a-SiO2 (4.1 OH/nm²), HfCl4 adsorbed on a full inhibitor layer of 1,3-dimethylimidazol-2-ylidene (bound by IMe + H* → C5H9N2*; 0.7 per nm²), 1.45 nm² supercell | optB88-vdW//r2SCAN+rVV10 (remark: not checked against measurements; includes a rearrangement of the surface; one patch of a glass that a learned potential made; the slab has a lower form) | non-dissociative adsorption energy (negative if bound) -2.23 eV
bare ruthenium(0001), (cyclopentadienyl)tris(dimethylamido)hafnium adsorbed on a full inhibitor layer of bis(dimethylamino)dimethylsilane (bound by SiMe2(NMe2)2 → SiC6H17N2* + ½ H2; 1.9 per nm²), less one molecule per cell,, 1.57 nm² supercell | rev-vdW-DF2//r2SCAN+rVV10 (remark: not checked against measurements) | non-dissociative adsorption energy (negative if bound) -1.47 eV
clean (100)-oriented TiN surface, W(CO)6 adsorbed on a full inhibitor layer of butanethiol (bound by BuSH → C4H9S* + ½ H2; 5.6 per nm²), less one molecule per cell,, 1.78 nm² supercell | r2SCAN+rVV10 (remark: not checked against measurements; a structure isn't fully relaxed; the reference layer relaxed to a lower form) | non-dissociative adsorption energy (negative if bound) -0.48 eV
a-HfO2 (6.7 OH/nm²), HfCl4 adsorbed on a full inhibitor layer of butylphosphonic acid (bound by BuPO3H2 + OH* → PC4H10O3* + H2O; 3.3 per nm²), 1.19 nm² supercell | rev-vdW-DF2//r2SCAN+rVV10 (remark: not checked against measurements; it binds more strongly between the inhibitors; one patch of a glass that a learned potential made) | non-dissociative adsorption energy (negative if bound) -0.95 eV
amorphous Si3N4 with 4.3×10¹⁴ cm⁻² NH2 and 4.3×10¹⁴ cm⁻² NH, FC6H4NH2 adsorbed, 1.16 nm² supercell | ωB97M-V//r2SCAN+rVV10 (remark: not checked against measurements; one patch of a glass that a learned potential made; the reference surface relaxed to a lower form; the slab has a lower form) | non-dissociative adsorption energy (negative if bound) -0.91 eV
amorphous Al2O3 with 7.2 OH per nm², (tert-butyl)phosphine adsorbed, 1.11 nm² cell | r2SCAN+rVV10 (remark: not checked against measurements; one patch of a glass that a learned potential made; the slab has a lower form) | non-dissociative adsorption energy (negative if bound) -0.94 eV
bare tungsten(110), dicarbonyl(methylcyclopentadienyl)(nitrosyl)molybdenum adsorbed on a full inhibitor layer of aniline (bound by aniline → C6H6N* + ½ H2; 2.0 per nm²), 1.48 nm² supercell | rev-vdW-DF2//r2SCAN+rVV10 (remark: not checked against measurements) | non-dissociative adsorption energy (negative if bound) -3.47 eV